Calculated properties

Sr2Cu3O5 (space group Cmmm, #65) | DFT (r2SCAN) | mean phonon frequency (Sr) 146 cm-1 | mean phonon frequency (Cu) 218 cm-1 | mean phonon frequency (O) 371 cm-1
PdSbTe (space group P213) | DFT (r2SCAN) | mean phonon frequency (Pd) 129 cm-1 | mean phonon frequency (Sb) 119 cm-1 | mean phonon frequency (Te) 112 cm-1
SrMn2As2 (space group I4/mmm, #139) | DFT (r2SCAN) | mean phonon frequency (Sr) 85 cm-1 | mean phonon frequency (Mn) 175 cm-1 | mean phonon frequency (As) 149 cm-1
D022 tantalum trialuminide (space group I4/mmm, #139) | DFT (r2SCAN) | mean phonon frequency (Ta) 148 cm-1 | mean phonon frequency (Al) 291 cm-1
RbLi6(BO3)2F (space group Pnma, #62) | DFT (r2SCAN) | mean phonon frequency (Rb) 71 cm-1 | mean phonon frequency (Li) 444 cm-1 | mean phonon frequency (B) 902 cm-1 | mean phonon frequency (O) 471 cm-1 | mean phonon frequency (F) 216 cm-1
LiTl3Mo2O8 (space group P6_3mc, #186) | DFT (r2SCAN) | mean phonon frequency (Li) 441 cm-1 | mean phonon frequency (Tl) 43 cm-1 | mean phonon frequency (Mo) 282 cm-1 | mean phonon frequency (O) 394 cm-1
RhSn2 (space group Cmce, #64) | DFT (r2SCAN) | mean phonon frequency (Rh) 139 cm-1 | mean phonon frequency (Sn) 124 cm-1
CsCr5Se8 (space group C2/m, #12) | DFT (r2SCAN) | mean phonon frequency 167 cm-1 | Debye temperature of the mean phonon frequency 321 K | widest phonon gap 19 cm-1 | zero point energy 31.2 meV/atom | isochoric specific heat at 298 K 0.320 J/(g K)
CaFe2Si4O12 (space group C2, #5) | r2SCAN+U | mean phonon frequency (Ca) 223 cm-1 | mean phonon frequency (Fe) 256 cm-1 | mean phonon frequency (Si) 585 cm-1 | mean phonon frequency (O) 513 cm-1
AuOF (space group R-3) | DFT (r2SCAN) | mean phonon frequency (Au) 154 cm-1 | mean phonon frequency (O) 537 cm-1 | mean phonon frequency (F) 282 cm-1
K2MgSnTe4 (space group I-42m, #121) | r2SCAN+rVV10 | mean phonon frequency (K) 101 cm-1 | mean phonon frequency (Mg) 210 cm-1 | mean phonon frequency (Sn) 133 cm-1 | mean phonon frequency (Te) 89 cm-1
sodium tetrabromogallate (space group Pnma, #62) | r2SCAN+rVV10 | mean phonon frequency (Na) 123 cm-1 | mean phonon frequency (Ga) 193 cm-1 | mean phonon frequency (Br) 100 cm-1
RbLuO2 (space group R-3m, #166) | DFT (r2SCAN) | mean phonon frequency (Rb) 104 cm-1 | mean phonon frequency (Lu) 134 cm-1 | mean phonon frequency (O) 370 cm-1
CuInZrS3 (space group P2_1/m, #11) | DFT (r2SCAN) | mean phonon frequency (Cu) 126 cm-1 | mean phonon frequency (In) 44 cm-1 | mean phonon frequency (Zr) 156 cm-1 | mean phonon frequency (S) 235 cm-1
Ba4PtO6 (space group R-3c) | DFT (r2SCAN) | mean phonon frequency (Ba) 106 cm-1 | mean phonon frequency (Pt) 174 cm-1 | mean phonon frequency (O) 351 cm-1
InTe (space group P-6m2) | r2SCAN+rVV10 | mean phonon frequency (In) 113 cm-1 | mean phonon frequency (Te) 100 cm-1
γ-copper(I) bromide | DFT (r2SCAN) | mean phonon frequency (Cu) 93 cm-1 | mean phonon frequency (Br) 125 cm-1
rhombohedral scandium fluoride (space group R-3c, #167) | DFT (r2SCAN) | mean phonon frequency (Sc) 315 cm-1 | mean phonon frequency (F) 266 cm-1
ilmenite-type magnesium metastannate (space group R-3, #148) | DFT (r2SCAN) | mean phonon frequency (Mg) 312 cm-1 | mean phonon frequency (Sn) 215 cm-1 | mean phonon frequency (O) 462 cm-1
K3VBr6 (space group R-3c, #167) | r2SCAN+U+rVV10 | mean phonon frequency (K) 106 cm-1 | mean phonon frequency (V) 213 cm-1 | mean phonon frequency (Br) 97 cm-1
sodium orthothioborate (space group C2/c, #15) | DFT (r2SCAN) | mean phonon frequency (Na) 146 cm-1 | mean phonon frequency (B) 610 cm-1 | mean phonon frequency (S) 226 cm-1
CuAuAl2O4 (space group P-6m2, #187) | DFT (r2SCAN) | mean phonon frequency (Cu) 172 cm-1 | mean phonon frequency (Au) 117 cm-1 | mean phonon frequency (Al) 420 cm-1 | mean phonon frequency (O) 518 cm-1
TlYTe2 (space group R-3m, #166) | r2SCAN+rVV10 | mean phonon frequency (Tl) 43 cm-1 | mean phonon frequency (Y) 128 cm-1 | mean phonon frequency (Te) 94 cm-1
MgSn(BO3)2 (space group R-3) | DFT (r2SCAN) | mean phonon frequency (Mg) 306 cm-1 | mean phonon frequency (Sn) 209 cm-1 | mean phonon frequency (B) 909 cm-1 | mean phonon frequency (O) 536 cm-1